Crystal  Space group  Theory  V/N [Å3/atom]
cubic ordered HgSe0.25S0.75  P-43m, No. 215  r2SCAN meta-GGA  27